NiGa₂TeO₆ [C2/c] (temperature: 600 K) was studied in r²SCAN+U, where its heat-carrier mean free path (median) equals 23 nm, its median phonon group velocity (heat-carrying modes) equals 2.8 km/s and its thermal-conductivity-weighted median phonon lifetime equals 7.1 ps.
Within r²SCAN, La₃O₃S [R3̄] (temperature: 300 K) is found to have a heat-carrier mean free path (median) of 81 nm, a median phonon group velocity (heat-carrying modes) of 2.6 km/s and a thermal-conductivity-weighted median phonon lifetime of 29 ps.
InGa7N8 [Cm] (at 300 K) was studied in r²SCAN, where its heat-carrier mean free path (median) equals 490 nm, its median phonon group velocity (heat-carrying modes) equals 3.7 km/s and its thermal-conductivity-weighted median phonon lifetime equals 110 ps.
Within r²SCAN, CdO (cadmium monoxide) [I4/mcm] (temperature: 300 K) is found to have a heat-carrier mean free path (median) of 66 nm, a median phonon group velocity (heat-carrying modes) of 2.2 km/s and a thermal-conductivity-weighted median phonon lifetime of 23 ps.
Within r²SCAN, BaAs₂O₆ [C2/c] (temperature: 600 K) is found to have a heat-carrier mean free path (median) of 8.1 nm, a median phonon group velocity (heat-carrying modes) of 2.2 km/s and a thermal-conductivity-weighted median phonon lifetime of 4.2 ps.
ordered InSe₀.₇₅S₀.₂₅ [P6₃mc] (temperature: 600 K) was studied in r²SCAN+rVV10, where its heat-carrier mean free path (median) equals 35 nm, its median phonon group velocity (heat-carrying modes) equals 1.6 km/s and its thermal-conductivity-weighted median phonon lifetime equals 17 ps.
Within r²SCAN, BiRuO4 [C2/c] (at 300 K) is found to have a heat-carrier mean free path (median) of 15 nm, a median phonon group velocity (heat-carrying modes) of 2.1 km/s and a thermal-conductivity-weighted median phonon lifetime of 9.4 ps.
ZnCr₂Se₂S₂ [F4̄3m] (temperature: 600 K) was studied in r²SCAN, where its heat-carrier mean free path (median) equals 100 nm, its median phonon group velocity (heat-carrying modes) equals 2.8 km/s and its thermal-conductivity-weighted median phonon lifetime equals 27 ps.
scheelite-type AgTcO4 [I41/a] (at 300 K) was studied in r²SCAN, where its heat-carrier mean free path (median) equals 1.6 nm, its median phonon group velocity (heat-carrying modes) equals 1.5 km/s and its thermal-conductivity-weighted median phonon lifetime equals 1.3 ps.
LiSmEu₂O₄ [Pnma] (temperature: 600 K) was studied in r²SCAN, where its heat-carrier mean free path (median) equals 12 nm, its median phonon group velocity (heat-carrying modes) equals 2.4 km/s and its thermal-conductivity-weighted median phonon lifetime equals 5.0 ps.
Within r²SCAN, TmP5 [P21/m] (at 600 K) is found to have a heat-carrier mean free path (median) of 41 nm, a median phonon group velocity (heat-carrying modes) of 2.9 km/s and a thermal-conductivity-weighted median phonon lifetime of 12 ps.
CaPtIrO6 [P-31c] (at 600 K) was studied in r²SCAN, where its heat-carrier mean free path (median) equals 16 nm, its median phonon group velocity (heat-carrying modes) equals 2.4 km/s and its thermal-conductivity-weighted median phonon lifetime equals 6.5 ps.